Relaxed structures from a DFT study of Sb substituting for Si at the coincidence interface of C54 TiSi2(001) with Ta-terminated WC-type TaN(0001)

They can include metastable forms and reference structures, such as a clean host or a free molecule. Learned potentials proposed many of the starting structures, and made any amorphous part.

A periodic cell (N57SbSi83Ta76Ti42), relaxed in r2SCAN with the first 59 atoms held:
259
Lattice="11.873 4.1324 0 2.3153 12.3972 0 0.4343 0.3208 24.1686" pbc="T T T"
Si 9.677 5.184 0.043
Si 1.862 6.778 0.019
Si 11.534 9.243 0.044
Si 6.886 9.517 0.03
Si 9.254 13.651 0
Si 4.654 2.365 0.056
Si 4.646 5.151 0.074
Si 6.914 6.719 0.055
Si 11.966 6.687 0.053
Ti 7.105 4.066 0.214
Ti 4.449 7.797 0.209
Si 2.211 9.549 0.192
Ti 6.93 12.13 0.25
Si 11.642 14.684 0.176
Ti 2.358 3.856 0.275
Ti 9.185 8.05 0.252
Ti 11.47 12.011 0.262
Ti 2.332 12.211 0.251
Si 2.337 1.17 0.476
Si 9.191 10.695 0.472
N 4.454 2.196 20.539
N 1.575 2.393 20.547
N 8.96 4.377 20.502
N 6.085 4.59 20.497
N 3.201 4.788 20.518
N 10.556 6.762 20.51
N 7.686 6.989 20.485
N 4.837 7.207 20.481
N 1.982 7.398 20.511
N 12.201 9.172 20.499
N 9.325 9.377 20.541
N 6.466 9.595 20.469
N 3.54 9.807 20.475
N 8.063 11.978 20.526
N 5.159 12.203 20.525
N 12.563 14.166 20.527
N 9.671 14.342 20.477
N 14.159 16.542 20.509
N 10.945 11.767 20.552
Ta 7.452 3.585 21.884
Ta 4.952 8.907 21.865
Ta 6.556 11.261 21.943
Ta 8.157 13.649 21.947
Ta 4.6 3.892 22.011
Ta 1.677 4.059 21.974
Ta 11.893 5.793 21.985
Ta 8.993 6.063 21.969
Ta 6.201 6.26 21.992
Ta 3.402 6.442 21.974
Ta 10.73 8.451 21.969
Ta 7.803 8.623 21.984
Ta 2.095 9.028 22.011
Ta 12.369 10.837 21.98
Ta 3.634 11.432 21.972
Ta 11.091 13.462 21.982
Ta 12.641 15.888 22.016
Ta 2.965 1.464 22.104
Ta 9.436 11.041 22.095
Si 5.025 10.939 24.163
Ti 3.358 5.928 2.215
Ti 8.181 5.935 2.207
Si 8.248 3.194 2.303
Si 5.747 4.53 2.287
Si 10.54 4.515 2.309
Si 0.973 4.561 2.29
Si 5.792 7.332 2.284
Si 10.565 7.31 2.261
Si 3.291 8.665 2.295
Ti 5.721 10.06 2.282
Si 12.856 11.483 2.32
Ti 8.129 14.209 2.309
Ti 1.024 1.834 2.389
Si 3.484 3.165 2.385
Si 8.052 8.709 2.355
Ti 10.51 10.04 2.387
Si 3.419 11.454 2.371
Si 8.097 11.483 2.419
Si 5.763 12.798 2.425
Si 10.431 12.811 2.396
Ti 12.864 14.2 2.369
Si 8.11 4.559 4.432
Ti 5.761 5.928 4.441
Ti 10.529 5.937 4.431
Si 3.413 7.3 4.426
Si 8.177 7.305 4.417
Si 5.691 8.652 4.421
Si 1.026 0.4 4.453
Ti 3.41 1.812 4.522
Si 1.068 3.226 4.494
Si 5.825 3.218 4.475
Si 3.353 4.561 4.457
Si 10.461 8.642 4.47
Ti 3.354 10.04 4.455
Ti 8.102 10.059 4.486
Ti 12.871 10.062 4.459
Si 5.753 11.422 4.472
Si 10.496 11.46 4.481
Si 8.069 12.843 4.501
Si 12.829 12.809 4.473
Ti 10.473 14.231 4.478
Si 12.873 15.593 4.478
Si 11.762 5.221 6.512
Ti 6.929 7.989 6.537
Si 6.926 2.497 6.633
Ti 4.574 3.868 6.627
Ti 9.34 3.874 6.611
Si 6.981 5.242 6.608
Si 2.232 5.252 6.627
Si 4.511 6.587 6.59
Si 9.259 6.571 6.559
Ti 2.18 7.973 6.578
Ti 11.689 8.036 6.588
Si 4.583 9.351 6.557
Si 9.34 9.394 6.579
Si 2.144 10.725 6.57
Si 6.898 10.784 6.575
Si 11.649 10.767 6.568
Ti 4.551 12.14 6.57
Ti 9.299 12.161 6.599
Si 6.967 13.542 6.636
Si 11.697 13.528 6.578
Si 2.165 2.496 6.65
Si 6.883 9.416 8.617
Si 4.57 10.707 8.638
Si 2.37 1.066 8.727
Si 6.837 6.636 8.671
Ti 9.258 7.987 8.679
Si 2.231 9.389 8.673
Si 11.666 9.524 8.736
Si 9.224 10.74 8.677
Ti 11.677 12.15 8.694
Si 11.656 14.844 8.748
Ti 14.023 16.259 8.673
Si 4.575 2.465 8.798
Ti 6.958 3.862 8.845
Si 9.27 5.17 8.813
Si 4.609 5.284 8.77
Si 2.107 6.627 8.759
Ti 4.524 7.991 8.762
Ti 6.95 12.133 8.779
Si 9.373 13.527 8.765
Ti 2.22 3.896 8.861
Sb 11.646 6.661 8.882
Si 7.921 8.673 10.577
Si 3.479 11.46 10.594
Ti 7.925 5.979 10.81
Ti 10.279 9.973 10.822
Ti 5.739 10.054 10.824
Ti 13.019 14.284 10.81
Ti 1.269 1.708 10.884
Ti 3.237 5.723 10.854
Si 12.884 11.632 10.889
Si 10.446 12.646 10.88
Ti 8.269 14.409 10.867
Si 3.483 3.087 11.012
Si 8.502 3.13 11.029
Si 5.692 4.645 11.015
Si 5.635 7.432 11.041
Si 10.838 4.609 11.069
Si 9.973 7.383 11.14
Si 3.4 8.596 11.061
Si 12.553 8.915 11.084
Si 8.075 11.563 11.084
Si 5.824 12.668 11.059
Ta 7.836 8.642 13.138
Ta 3.663 11.465 13.14
Ta 12.357 10.771 13.245
Ta 11.023 13.488 13.222
Ta 2.988 1.498 13.254
Ta 7.372 3.663 13.269
Ta 4.583 3.866 13.263
Ta 1.781 4.044 13.275
Ta 11.941 5.789 13.29
Ta 9.113 6.048 13.267
Ta 6.186 6.229 13.253
Ta 10.772 8.453 13.281
Ta 4.942 8.867 13.298
Ta 2.018 9.032 13.262
Ta 9.475 11.076 13.271
Ta 6.542 11.247 13.307
Ta 12.591 15.785 13.265
Ta 3.34 6.506 13.376
Ta 8.146 13.587 13.362
N 1.59 2.394 14.741
N 8.941 4.366 14.728
N 10.584 6.778 14.748
N 7.714 6.982 14.691
N 12.249 9.137 14.748
N 9.334 9.375 14.694
N 6.454 9.58 14.714
N 3.545 9.808 14.712
N 10.951 11.77 14.722
N 5.156 12.199 14.711
N 12.545 14.143 14.731
N 9.659 14.375 14.738
N 14.15 16.526 14.702
N 4.469 2.193 14.758
N 6.07 4.593 14.754
N 3.22 4.81 14.768
N 4.851 7.2 14.766
N 1.93 7.41 14.768
N 8.058 11.948 14.772
Ta 7.831 8.645 16.143
Ta 3.666 11.471 16.146
Ta 2.968 1.461 16.181
Ta 7.467 3.641 16.169
Ta 4.585 3.856 16.189
Ta 1.713 4.069 16.186
Ta 11.961 5.813 16.172
Ta 9.085 6.038 16.163
Ta 6.212 6.259 16.17
Ta 3.328 6.47 16.194
Ta 10.708 8.427 16.173
Ta 4.944 8.866 16.166
Ta 2.057 9.082 16.172
Ta 12.32 10.819 16.178
Ta 9.442 11.03 16.177
Ta 6.554 11.25 16.174
Ta 11.049 13.424 16.169
Ta 8.167 13.641 16.192
Ta 12.658 15.82 16.165
N 4.464 2.187 17.638
N 1.588 2.402 17.636
N 8.967 4.367 17.614
N 6.086 4.584 17.622
N 3.207 4.797 17.637
N 10.583 6.76 17.622
N 7.708 6.983 17.612
N 4.829 7.197 17.619
N 1.944 7.413 17.63
N 12.203 9.151 17.629
N 9.324 9.372 17.62
N 6.447 9.589 17.609
N 3.555 9.811 17.608
N 10.938 11.76 17.628
N 8.058 11.973 17.63
N 5.165 12.199 17.621
N 12.55 14.154 17.621
N 9.67 14.366 17.624
N 14.16 16.544 17.616
Ta 4.943 8.867 19.047
Ta 2.964 1.465 19.1
Ta 7.468 3.638 19.058
Ta 4.584 3.854 19.084
Ta 1.704 4.073 19.086
Ta 11.956 5.817 19.079
Ta 9.082 6.037 19.066
Ta 6.203 6.253 19.062
Ta 3.328 6.465 19.077
Ta 10.7 8.432 19.076
Ta 7.827 8.653 19.059
Ta 2.059 9.082 19.073
Ta 12.322 10.82 19.081
Ta 9.444 11.037 19.096
Ta 6.556 11.259 19.068
Ta 3.669 11.476 19.064
Ta 11.055 13.423 19.076
Ta 8.168 13.641 19.077
Ta 12.662 15.82 19.073

A slab (N57SbSi83Ta76Ti42), relaxed in r2SCAN with the first 59 atoms held:
259
Lattice="11.873 4.1324 0 2.3153 12.3972 0 0 0 34.83" pbc="T T F"
N 11.844 4.145 13.745
N 8.96 4.377 13.738
N 6.085 4.59 13.733
N 10.556 6.762 13.746
N 7.686 6.989 13.722
N 4.837 7.207 13.717
N 1.982 7.398 13.747
N 12.201 9.172 13.735
N 6.466 9.595 13.705
N 3.54 9.807 13.711
N 9.671 14.342 13.713
N 4.454 2.196 13.775
N 1.575 2.393 13.783
N 3.201 4.788 13.755
N 9.325 9.377 13.777
N 10.945 11.767 13.788
N 8.063 11.978 13.762
N 5.159 12.203 13.761
N 12.563 14.166 13.763
Ta 7.452 3.585 15.12
Ta 4.952 8.907 15.101
Ta 4.6 3.892 15.247
Ta 1.677 4.059 15.21
Ta 11.893 5.793 15.221
Ta 8.993 6.063 15.205
Ta 6.201 6.26 15.228
Ta 3.402 6.442 15.21
Ta 10.73 8.451 15.205
Ta 7.803 8.623 15.22
Ta 2.095 9.028 15.248
Ta 12.369 10.837 15.216
Ta 6.556 11.261 15.179
Ta 3.634 11.432 15.209
Ta 11.091 13.462 15.218
Ta 8.157 13.649 15.183
Ta 2.965 1.464 15.34
Ta 9.436 11.041 15.331
Ta 12.641 15.888 15.252
Si 10.111 5.504 17.448
Si 2.297 7.098 17.423
Si 11.968 9.564 17.449
Si 7.32 9.838 17.435
Si 5.025 10.939 17.399
Si 9.688 13.972 17.405
Si 5.088 2.686 17.46
Si 5.08 5.472 17.479
Si 7.348 7.04 17.46
Si 12.4 7.008 17.458
Ti 7.539 4.386 17.619
Ti 4.884 8.118 17.614
Si 2.646 9.87 17.597
Si 12.076 15.005 17.581
Ti 2.792 4.176 17.679
Ti 9.619 8.371 17.657
Ti 11.904 12.332 17.666
Ti 2.766 12.532 17.655
Ti 7.364 12.45 17.655
Si 2.771 1.491 17.88
Si 9.625 11.016 17.877
Ta 2.973 1.469 6.51
Ta 7.47 3.642 6.503
Ta 4.588 3.86 6.507
Ta 1.707 4.078 6.51
Ta 11.966 5.819 6.509
Ta 9.086 6.036 6.504
Ta 6.204 6.253 6.501
Ta 3.323 6.47 6.504
Ta 10.701 8.429 6.508
Ta 7.821 8.647 6.503
Ta 4.939 8.864 6.5
Ta 2.058 9.081 6.504
Ta 12.316 10.82 6.508
Ta 9.436 11.039 6.509
Ta 6.555 11.258 6.506
Ta 3.674 11.475 6.506
Ta 11.05 13.43 6.507
Ta 8.169 13.648 6.508
Ta 12.666 15.823 6.506
N 4.471 2.192 7.983
N 1.591 2.411 7.985
N 11.849 4.152 7.981
N 8.969 4.368 7.977
N 6.086 4.585 7.976
N 3.206 4.802 7.981
N 10.585 6.762 7.981
N 7.704 6.979 7.975
N 4.822 7.195 7.974
N 1.941 7.413 7.979
N 12.2 9.153 7.983
N 9.32 9.373 7.981
N 6.439 9.59 7.975
N 3.556 9.807 7.976
N 10.934 11.763 7.983
N 8.055 11.981 7.982
N 5.172 12.2 7.981
N 12.549 14.155 7.979
N 9.668 14.371 7.98
Ta 2.971 1.469 9.411
Ta 7.468 3.642 9.397
Ta 4.586 3.858 9.404
Ta 1.706 4.077 9.408
Ta 11.964 5.819 9.407
Ta 9.084 6.036 9.399
Ta 6.204 6.253 9.395
Ta 3.322 6.469 9.399
Ta 10.7 8.429 9.405
Ta 7.821 8.647 9.398
Ta 4.939 8.864 9.392
Ta 2.058 9.08 9.4
Ta 12.316 10.82 9.406
Ta 9.436 11.039 9.409
Ta 6.554 11.258 9.401
Ta 3.672 11.475 9.401
Ta 11.05 13.429 9.404
Ta 8.168 13.647 9.404
Ta 12.665 15.823 9.402
N 4.823 7.195 10.845
N 6.442 9.592 10.847
N 3.555 9.808 10.849
N 4.466 2.191 10.867
N 1.59 2.409 10.869
N 11.846 4.152 10.86
N 8.968 4.368 10.852
N 6.084 4.584 10.852
N 3.205 4.799 10.859
N 10.582 6.762 10.859
N 7.703 6.98 10.851
N 1.944 7.412 10.858
N 12.2 9.154 10.862
N 9.322 9.376 10.861
N 10.935 11.761 10.865
N 8.057 11.98 10.861
N 5.171 12.204 10.863
N 12.551 14.155 10.859
N 9.668 14.368 10.854
Ta 2.965 1.468 12.334
Ta 7.467 3.639 12.291
Ta 4.583 3.855 12.313
Ta 1.704 4.075 12.317
Ta 11.957 5.819 12.316
Ta 9.082 6.037 12.303
Ta 6.2 6.252 12.294
Ta 3.327 6.464 12.304
Ta 10.699 8.433 12.312
Ta 7.825 8.654 12.299
Ta 4.942 8.866 12.281
Ta 2.059 9.081 12.308
Ta 12.321 10.821 12.314
Ta 9.443 11.039 12.332
Ta 6.557 11.261 12.303
Ta 3.67 11.477 12.304
Ta 11.054 13.424 12.311
Ta 8.168 13.643 12.307
Ta 12.662 15.821 12.311
Ti 3.793 6.253 19.621
Ti 8.613 6.256 19.614
Si 8.686 3.512 19.705
Si 10.97 4.838 19.727
Si 1.406 4.874 19.699
Si 6.185 4.851 19.682
Si 11.001 7.622 19.683
Si 6.229 7.661 19.691
Si 3.728 8.994 19.706
Ti 6.155 10.38 19.697
Si 13.294 11.804 19.728
Ti 8.565 14.523 19.706
Ti 1.461 2.144 19.808
Si 3.915 3.479 19.778
Si 8.486 9.024 19.769
Ti 10.944 10.353 19.798
Si 3.854 11.782 19.797
Si 8.529 11.794 19.825
Si 6.193 13.108 19.833
Si 10.864 13.123 19.801
Ti 13.299 14.52 19.783
Si 6.268 3.531 21.848
Si 3.784 4.882 21.838
Si 8.555 4.878 21.827
Ti 6.199 6.249 21.829
Si 3.838 7.631 21.833
Si 8.616 7.626 21.832
Si 6.126 8.973 21.842
Si 1.447 0.721 21.912
Ti 3.845 2.132 21.916
Si 1.506 3.543 21.912
Ti 10.975 6.25 21.878
Ti 1.431 6.253 21.869
Si 10.901 8.955 21.898
Ti 3.786 10.366 21.884
Ti 8.553 10.372 21.902
Si 6.187 11.744 21.901
Si 10.95 11.776 21.89
Si 13.272 13.122 21.894
Si 8.519 13.155 21.891
Ti 10.924 14.542 21.88
Si 13.332 15.91 21.902
Si 0.312 1.43 24.049
Si 7.374 2.815 23.986
Ti 5.018 4.183 23.972
Ti 9.772 4.194 23.996
Si 2.664 5.559 24.005
Si 7.43 5.582 23.968
Si 4.97 6.921 23.951
Si 9.726 6.939 23.997
Ti 2.639 8.32 24.015
Ti 7.374 8.308 23.969
Ti 12.13 8.318 24.024
Si 5.026 9.719 23.992
Si 9.791 9.701 24.019
Si 2.575 11.06 24.049
Si 7.342 11.056 23.989
Si 12.089 11.076 23.999
Ti 4.987 12.466 24.033
Ti 9.729 12.45 23.994
Si 7.386 13.836 23.991
Si 12.146 13.842 24.001
Si 2.599 2.793 24.053
Si 5.045 2.781 26.096
Ti 7.424 4.197 26.149
Si 5.039 5.575 26.095
Si 9.8 5.58 26.113
Si 2.575 6.917 26.141
Si 7.326 6.932 26.109
Ti 5.005 8.287 26.096
Si 7.352 9.723 26.102
Si 12.088 9.742 26.121
Si 4.954 11.021 26.115
Si 9.664 11.08 26.135
Ti 7.348 12.444 26.101
Si 9.756 13.844 26.105
Si 12.117 15.189 26.124
Si 2.73 1.426 26.242
Ti 2.624 4.198 26.203
Si 12.129 6.934 26.157
Ti 9.724 8.32 26.195
Si 2.693 9.7 26.21
Ti 12.115 12.456 26.159
Ti 2.625 12.445 26.253
Si 4.019 3.349 28.223
Si 6.078 4.888 28.21
Ti 3.774 6.127 28.241
Ti 8.535 6.263 28.22
Si 8.345 9.066 28.241
Ti 6.096 10.36 28.243
Si 10.788 13.153 28.217
Ti 1.542 2.318 28.282
Si 8.7 3.391 28.25
Si 10.749 4.942 28.279
Si 1.226 5.086 28.261
Si 6.177 7.566 28.285
Si 11.092 7.627 28.269
Si 1.596 7.665 28.302
Ti 10.844 10.432 28.25
Si 8.521 11.798 28.275
Ti 13.271 14.446 28.27
Ti 8.589 14.541 28.258
Si 3.991 8.716 28.429
Si 6.346 13.04 28.376
Sb 3.548 12.057 29.06

A slab (N57SbSi83Ta76Ti42), relaxed in r2SCAN with the first 59 atoms held:
259
Lattice="11.873 4.1324 0 2.3153 12.3972 0 0 0 34.83" pbc="T T F"
N 11.844 4.145 13.745
N 8.96 4.377 13.738
N 6.085 4.59 13.733
N 10.556 6.762 13.746
N 7.686 6.989 13.722
N 4.837 7.207 13.717
N 1.982 7.398 13.747
N 12.201 9.172 13.735
N 6.466 9.595 13.705
N 3.54 9.807 13.711
N 9.671 14.342 13.713
N 4.454 2.196 13.775
N 1.575 2.393 13.783
N 3.201 4.788 13.755
N 9.325 9.377 13.777
N 10.945 11.767 13.788
N 8.063 11.978 13.762
N 5.159 12.203 13.761
N 12.563 14.166 13.763
Ta 7.452 3.585 15.12
Ta 4.952 8.907 15.101
Ta 4.6 3.892 15.247
Ta 1.677 4.059 15.21
Ta 11.893 5.793 15.221
Ta 8.993 6.063 15.205
Ta 6.201 6.26 15.228
Ta 3.402 6.442 15.21
Ta 10.73 8.451 15.205
Ta 7.803 8.623 15.22
Ta 2.095 9.028 15.248
Ta 12.369 10.837 15.216
Ta 6.556 11.261 15.179
Ta 3.634 11.432 15.209
Ta 11.091 13.462 15.218
Ta 8.157 13.649 15.183
Ta 2.965 1.464 15.34
Ta 9.436 11.041 15.331
Ta 12.641 15.888 15.252
Si 10.111 5.504 17.448
Si 2.297 7.098 17.423
Si 11.968 9.564 17.449
Si 7.32 9.838 17.435
Si 5.025 10.939 17.399
Si 9.688 13.972 17.405
Si 5.088 2.686 17.46
Si 5.08 5.472 17.479
Si 7.348 7.04 17.46
Si 12.4 7.008 17.458
Ti 7.539 4.386 17.619
Ti 4.884 8.118 17.614
Si 2.646 9.87 17.597
Si 12.076 15.005 17.581
Ti 2.792 4.176 17.679
Ti 9.619 8.371 17.657
Ti 11.904 12.332 17.666
Ti 2.766 12.532 17.655
Ti 7.364 12.45 17.655
Si 2.771 1.491 17.88
Si 9.625 11.016 17.877
Ta 2.973 1.469 6.51
Ta 7.47 3.642 6.503
Ta 4.588 3.86 6.507
Ta 1.707 4.078 6.51
Ta 11.966 5.819 6.509
Ta 9.086 6.036 6.504
Ta 6.204 6.253 6.501
Ta 3.323 6.47 6.504
Ta 10.701 8.429 6.508
Ta 7.821 8.647 6.503
Ta 4.939 8.864 6.5
Ta 2.058 9.081 6.504
Ta 12.316 10.82 6.508
Ta 9.436 11.039 6.509
Ta 6.555 11.258 6.506
Ta 3.674 11.475 6.505
Ta 11.05 13.43 6.507
Ta 8.169 13.648 6.508
Ta 12.666 15.823 6.506
N 4.471 2.192 7.983
N 1.591 2.411 7.985
N 11.849 4.152 7.981
N 8.969 4.368 7.977
N 6.086 4.585 7.976
N 3.206 4.802 7.981
N 10.585 6.762 7.981
N 7.704 6.979 7.975
N 4.822 7.195 7.974
N 1.941 7.413 7.979
N 12.2 9.153 7.983
N 9.32 9.373 7.981
N 6.439 9.59 7.975
N 3.556 9.807 7.976
N 10.934 11.763 7.983
N 8.055 11.981 7.982
N 5.172 12.2 7.981
N 12.549 14.155 7.979
N 9.668 14.371 7.98
Ta 2.971 1.469 9.411
Ta 7.468 3.642 9.397
Ta 4.586 3.859 9.404
Ta 1.706 4.077 9.408
Ta 11.964 5.819 9.407
Ta 9.084 6.036 9.399
Ta 6.204 6.253 9.395
Ta 3.322 6.469 9.399
Ta 10.7 8.429 9.405
Ta 7.821 8.647 9.398
Ta 4.939 8.864 9.392
Ta 2.058 9.08 9.4
Ta 12.316 10.82 9.406
Ta 9.436 11.039 9.409
Ta 6.554 11.258 9.401
Ta 3.672 11.475 9.401
Ta 11.05 13.429 9.404
Ta 8.168 13.647 9.404
Ta 12.665 15.823 9.402
N 4.823 7.195 10.845
N 6.442 9.592 10.847
N 3.555 9.808 10.849
N 4.466 2.191 10.867
N 1.59 2.409 10.869
N 11.846 4.152 10.86
N 8.968 4.368 10.852
N 6.084 4.584 10.852
N 3.205 4.799 10.859
N 10.582 6.762 10.859
N 7.703 6.98 10.851
N 1.944 7.412 10.858
N 12.2 9.154 10.862
N 9.322 9.376 10.861
N 10.935 11.761 10.864
N 8.057 11.98 10.861
N 5.171 12.204 10.863
N 12.551 14.155 10.859
N 9.668 14.368 10.855
Ta 2.965 1.468 12.335
Ta 7.467 3.639 12.291
Ta 4.583 3.855 12.313
Ta 1.704 4.075 12.317
Ta 11.957 5.819 12.316
Ta 9.082 6.037 12.303
Ta 6.2 6.252 12.294
Ta 3.327 6.464 12.304
Ta 10.699 8.433 12.312
Ta 7.825 8.654 12.299
Ta 4.942 8.866 12.281
Ta 2.059 9.081 12.308
Ta 12.321 10.821 12.314
Ta 9.443 11.039 12.332
Ta 6.557 11.261 12.303
Ta 3.67 11.477 12.304
Ta 11.054 13.424 12.311
Ta 8.168 13.643 12.307
Ta 12.662 15.821 12.311
Ti 3.792 6.248 19.623
Ti 8.611 6.253 19.613
Si 8.684 3.51 19.704
Si 6.18 4.844 19.684
Si 10.97 4.836 19.72
Si 1.405 4.875 19.694
Si 10.997 7.621 19.677
Si 6.226 7.657 19.689
Si 3.727 8.99 19.706
Ti 6.154 10.382 19.698
Si 13.294 11.802 19.724
Ti 8.563 14.522 19.711
Ti 1.458 2.145 19.807
Si 3.916 3.478 19.788
Si 8.491 9.03 19.765
Ti 10.946 10.355 19.795
Si 3.852 11.785 19.797
Si 8.533 11.8 19.828
Si 6.19 13.113 19.838
Si 10.865 13.123 19.802
Ti 13.299 14.517 19.779
Si 8.548 4.877 21.824
Ti 6.198 6.245 21.828
Si 3.841 7.626 21.833
Si 8.605 7.625 21.821
Si 6.125 8.972 21.838
Si 1.445 0.725 21.911
Ti 3.846 2.128 21.938
Si 1.506 3.545 21.911
Si 6.267 3.53 21.864
Si 3.779 4.878 21.852
Ti 1.435 6.248 21.864
Ti 10.976 6.247 21.86
Si 10.909 8.955 21.885
Ti 3.789 10.366 21.879
Ti 8.537 10.379 21.902
Si 6.193 11.744 21.908
Si 10.946 11.777 21.888
Si 13.275 13.117 21.886
Si 8.509 13.155 21.91
Ti 10.919 14.542 21.882
Si 13.325 15.909 21.889
Si 0.307 1.442 24.045
Si 7.36 2.801 24.007
Ti 5.007 4.179 23.994
Ti 9.766 4.197 23.985
Si 2.655 5.565 24.033
Si 7.412 5.567 23.984
Si 4.968 6.91 23.951
Si 9.718 6.923 23.952
Ti 2.622 8.306 24.012
Ti 7.379 8.314 23.959
Ti 12.123 8.294 24.028
Si 5.033 9.701 23.966
Si 9.784 9.703 23.973
Si 2.579 11.073 24.025
Si 7.343 11.073 24.037
Si 12.099 11.052 23.994
Ti 4.986 12.453 24.021
Ti 9.745 12.461 24.009
Si 7.389 13.83 24.044
Si 12.146 13.85 23.981
Si 2.594 2.81 24.063
Si 4.99 2.798 26.138
Si 4.976 5.594 26.108
Si 9.723 5.6 26.096
Si 7.315 6.954 26.107
Ti 4.994 8.309 26.08
Ti 9.759 8.313 26.079
Si 7.45 9.678 26.119
Si 12.157 9.736 26.094
Si 5.046 11.019 26.108
Si 9.78 11.025 26.112
Ti 12.122 12.482 26.109
Si 9.798 13.836 26.145
Si 12.097 15.204 26.115
Si 2.67 1.429 26.17
Ti 7.367 4.189 26.18
Si 2.544 6.928 26.183
Si 12.061 6.934 26.234
Si 2.693 9.697 26.162
Ti 2.612 12.434 26.205
Ti 7.412 12.447 26.228
Ti 2.609 4.185 26.264
Si 8.75 3.47 28.238
Si 6.053 5.048 28.247
Si 10.723 5.045 28.246
Ti 8.47 6.258 28.241
Si 6.153 7.676 28.249
Ti 11.093 10.4 28.23
Ti 8.583 14.503 28.236
Ti 13.405 14.674 28.242
Ti 1.331 1.858 28.28
Si 4.074 3.479 28.306
Ti 3.751 6.285 28.262
Si 3.864 8.94 28.316
Si 8.617 8.994 28.258
Ti 6.305 10.349 28.25
Si 4.058 11.55 28.26
Si 8.838 11.674 28.257
Si 6.01 13.154 28.283
Si 10.978 13.201 28.319
Si 10.758 7.716 28.359
Si 13.224 12.098 28.408
Sb 1.654 4.473 29.117
